* Sc2Te (scandium telluride) in P-3m1: hybrid DFT (HSE06) (remark: doubtful: it includes the strain energy of another functional's geometry) ΔEf -0.67 eV per atom
* Zr4N3 (zirconium nitride) in R3m, biaxially strained by -0.8% in the (0001) plane: DFT (r2SCAN) (remark: doubtful: the average over energy may be far from the value at the Fermi level itself, and can even change the other way) density of electronic states g(E) within roughly 0.2 eV on either side of the Fermi level 0.635 states/eV per atom
* ScInSeTe2 in R-3m, R-3m configuration, 33% heteroatomic pairs: HSE06+D3(BJ) calculated bandgap 0.69 eV
* AuYO2 (gold yttrium oxide) in C2/m, same cell size and shape as AuBiO2: DFT (r2SCAN) (remark: doubtful) reciprocal of the direction-averaged inverse hole effective mass 0.678 mₑ
* MoNiAg2Al6 in Amm2, -2% uniaxial strain along [100]: EAM (force field) (remark: doubtful: it relaxed to a cell whose proportions differ from the given one's by over 8%) volume 16.8 Å³/atom
* intermetallic WMo10 in C2/m: hybrid DFT (HSE06) calculated bandgap 0.00 eV
* Rb2SiSb2 in Ibam, biaxially strained by +0.5% in the (010) plane: hybrid DFT (HSE06) calculated min. direct gap 1.435 eV, elastic strain energy 0.274 meV atom⁻¹, direction-averaged in-plane stress σip (positive for tension) 0.220 GPa
* NbNi in P4/mmm: MACE-MPA-0 (machine-learned potential) arithmetic mean of the Voigt and Reuss shear moduli 61.26 GPa, VRH-averaged elastic modulus E 166.0 GPa, C11 261.2 GPa, C12 138.2 GPa, C13 158.1 GPa, C33 286.1 GPa; vs lab value: NbNi (amorphous): Young's modulus = 129 GPa
* Cd4Se2STe in Cm: DFT-PBEsol (remark: doubtful: it relaxed to a cell whose proportions differ from the given one's by over 8%) volume 28.7 Å³/atom
* ZrIrSi in P21/m: DFT-PBEsol density of electronic states g(E) within roughly 0.4 eV on either side of the Fermi level 0.550 states/eV per atom, energy relative to the P-62m phase 1.67 meV atom⁻¹
* intermetallic TaAgGa2 in P4/mmm, same cell size and shape as TaCuGa2: DFT (r2SCAN) density of electronic states g(E) within roughly 0.2 eV on either side of the Fermi level 0.214 states/eV per atom, ⟨vF⟩ 7.910 10⁵ m/s, arithmetic mean of the Voigt and Reuss shear moduli 89.84 GPa, VRH-averaged elastic modulus E 238.3 GPa, C11 331.6 GPa, C12 215.9 GPa
* LuMg2La in Fm-3m: WC density of electronic states g(E) within roughly 0.2 eV on either side of the Fermi level 1.030 states/eV per atom, ⟨vF⟩ 3.219 10⁵ m/s
* Zr27O49 (zirconium oxide) in P3m1: DFT-PBEsol (remark: doubtful: the cell isn't fully relaxed) density of electronic states g(E) within roughly 0.4 eV on either side of the Fermi level 0.170 states/eV per atom
* Bi2Se2Te in R3m: GFN1-xTB (tight binding) arithmetic mean of the Voigt and Reuss shear moduli 14.52 GPa, VRH-averaged elastic modulus E 39.67 GPa, energy relative to the Pm phase -8.24 meV atom⁻¹, polycrystalline Poisson's ratio ν (Hill average) 0.366
* BeZnGe2N4 in Ama2: PET-OMAD-S (machine-learned potential) arithmetic mean of the Voigt and Reuss shear moduli 112.0 GPa, VRH-averaged elastic modulus E 278.7 GPa, highest Γ-point phonon frequency of the simulation cell 752.4 1/cm, energy difference ΔE with respect to the I-4 ordered configuration 62.00 meV atom⁻¹, polycrystalline Poisson's ratio ν (Hill average) 0.244, polycrystalline longitudinal sound velocity 7.710 km s⁻¹
* TiPtO4 (titanium platinum oxide) in P2/m: DFT (LDA) (remark: doubtful: it includes the strain energy of another functional's geometry) energy relative to the Imm2 phase -11.37 meV atom⁻¹
* intermetallic Sc3Pd2Sn4 in P-6: DFT (r2SCAN) ΔEf -0.67 eV per atom
* Sc2Ti6N (scandium titanium nitride) in Fm-3m, +3% axial strain in the [001] direction: optB86b-vdW density of electronic states g(E) within roughly 0.2 eV on either side of the Fermi level 1.341 states/eV per atom
* ZnInGaSe2Te2 in C2: DFT-PBEsol (remark: without LO-TO splitting) ω_max(Γ) 234 1/cm
* Zr3Ru3Ge2Si in P-62m: hybrid DFT (HSE06) calculated bandgap 0.00 eV
* Pb2HfZrO6 (lead hafnium zirconium oxide) in P4/mmm: DFT (r2SCAN) (remark: doubtful) reciprocal of the direction-averaged inverse hole effective mass 1.638 mₑ
* C4H12I4N2 in P-1: BLYP calculated bandgap 1.99 eV
* Cu3Au-type Ni3In, +5.4% [110]/[001] shear strain: PET-OMat-S (machine-learned potential) elastic strain energy 10.80 meV atom⁻¹, shear stress component 4.847 GPa
* Tl4CdHgSi2S8 in P-42m: DFT (LDA) (remark: doubtful: it includes the strain energy of another functional's geometry) ΔEf -0.54 eV per atom